| Formula | Case | Method | Remark | Ir 4f7/2 BE (vs. E_F, one-point calibration to experiment) [eV] | Ir 4f7/2 chemical shift referenced to the substrate's own Ir 4f7/2 line [eV] |
|---|---|---|---|---|---|
| bare Ir(111) | surface Ir atom (bonded to 9 Ir, and to Si of the adsorbate; 0.1 Å above the adsorbate-free surface's top heavy atom; one of 3 alike) beside reacted Si2Cl6 (split into Cl2Si (on Ir), Cl3Si (on Ir) and Cl (on Ir)), coverage 0.98 per nm² | PBEsol ΔSCF on r2SCAN+rVV10 geometries | its lab check passed, but had no case like this; other products may be lower | 60.46 | -0.34 |